Computed values

Crystal  Symmetry  Case  Theory  C-induced change in net cell magnetic moment (one atom added) [μ_B]
Co7NiSi16  Fm-3m, cubic  carbon interstitial defect (C_i)  r2SCAN  0.00
ordered Hf0.75Zr0.25N  P63/mmc, hexagonal  carbon interstitial defect (C_i)  r2SCAN  0.00
Sc2MgO  R-3m  interstitial C  r2SCAN  0.00
CrP2  C2/m, monoclinic  carbon interstitial defect (C_i)  r2SCAN  1.36
CaRu2B2  I4/mmm, tetragonal  carbon interstitial defect (C_i)  r2SCAN  0.00
ScSi3  Cmcm, orthorhombic  carbon interstitial defect (C_i)  r2SCAN  0.00
Zr3PbO  Cmcm, orthorhombic  carbon interstitial defect (C_i)  r2SCAN  0.00